Bi-site Hf in hexagonal Bi2Si3O9 in P63/m (1 in 4) was studied in GGA-PBEsol, where its computed largest energy gap near the Fermi level equals 2.282 eV and its computed energy gap between occupied and unoccupied states equals 0.453 eV.

Within GGA-PBE, Zn-site Sb in tetragonal ordered Mg0.5Cd0.25Zn0.25S in I-42m (under +1.2% of biaxial strain in the (001) plane, 1 in 4) (remark: doubtful: the moment doesn't fit the electron count, so bands are partly filled on this k-mesh) is found to have a computed largest energy gap near the Fermi level of 1.460 eV and a computed energy gap between occupied and unoccupied states of 0.000 eV.

A neutral In vacancy (site 2 of 3) in In6AlP7 in I-4m2 (28-atom cell) was studied in PBE+D3, where its computed largest energy gap near the Fermi level equals 0.981 eV and its computed energy gap between occupied and unoccupied states equals 0.000 eV.

A neutral Mg-on-Zn antisite in MgZnSi2N4 in P21 (32-atom cell) was studied in HSE06@PBE, where its computed largest energy gap near the Fermi level equals 5.230 eV and its computed energy gap between occupied and unoccupied states equals 5.230 eV.

S-site I in a sheet of ordered GeS0.25Se0.75 (1 in 4) was studied in GGA-PBE (remark: doubtful: the moment doesn't fit the electron count, so bands are partly filled on this k-mesh), where its computed largest energy gap near the Fermi level equals 0.258 eV and its computed energy gap between occupied and unoccupied states equals 0.000 eV.

A neutral Cl vacancy (4-fold site) in cotunnite (PbCl2) in Pnma (24-atom cell) was studied in r2SCAN+rVV10, where its computed largest energy gap near the Fermi level equals 2.399 eV and its computed energy gap between occupied and unoccupied states equals 0.956 eV. In the lab, undoped PbCl2 (orthorhombic, Pnma) shows a band gap of 4.86 eV (5 K, from n=1 and n=2 excitons, assumed hydrogenic, exciton series).

WMoO6 in P4mm was studied in HSE, where its computed largest energy gap near the Fermi level equals 1.212 eV and its computed energy gap between occupied and unoccupied states equals 1.212 eV.

Cl substituting for Br in wurtzite AgBr in P63mc (1 in 24) was studied in r²SCAN, where its computed largest energy gap near the Fermi level equals 1.566 eV and its computed energy gap between occupied and unoccupied states equals 1.566 eV. Experimentally, undoped AgBr (Fm-3m) has a band gap of 2.6 eV (optical excitation energy).

Within GGA-PBEsol, N-site Se (site 4 of 8) in monoclinic ordered Si1.5Ge1.5N4 in Cc (1 in 16) is found to have a computed largest energy gap near the Fermi level of 1.455 eV and a computed energy gap between occupied and unoccupied states of 0.000 eV.

monoclinic Al3Ga2InN6 in Pm was studied in r2SCAN+D3(BJ)-ATM, where its computed largest energy gap near the Fermi level equals 2.346 eV and its computed energy gap between occupied and unoccupied states equals 2.346 eV.

monoclinic ordered Cd0.2Mg0.8S in Cm was studied in SCAN, where its computed largest energy gap near the Fermi level equals 2.817 eV and its computed energy gap between occupied and unoccupied states equals 2.817 eV.

A neutral P vacancy (next to 2 Al and 2 Ga) in GaAl3P3As in Cm (under -1% of biaxial strain in the (001) plane (on the ordered crystal's own axes), 32-atom cell) was studied in GGA-PBEsol, where its computed largest energy gap near the Fermi level equals 0.633 eV and its computed energy gap between occupied and unoccupied states equals 0.000 eV.

Within DFT-LDA, trigonal ordered MoS1.75Se0.25 in P3m1 is found to have a computed largest energy gap near the Fermi level of 0.558 eV and a computed energy gap between occupied and unoccupied states of 0.558 eV.

tetragonal Zr3GeO8 in I-42m was studied in AM05, where its computed largest energy gap near the Fermi level equals 4.075 eV and its computed energy gap between occupied and unoccupied states equals 4.075 eV.

cinnabar-type HgTe was studied in GGA-PBE, where its computed largest energy gap near the Fermi level equals 0.660 eV and its computed energy gap between occupied and unoccupied states equals 0.660 eV. In experiments on HgTe (zincblende, F-43m), the band gap is 0.0 eV (298 K, zero-gap, direct).

Within GGA-PBEsol, Ge-site Bi (4-fold site) in rhombohedral ordered Ge2.5Si0.5N4 in R-3m (1 in 10) (remark: doubtful) is found to have a computed largest energy gap near the Fermi level of 0.359 eV.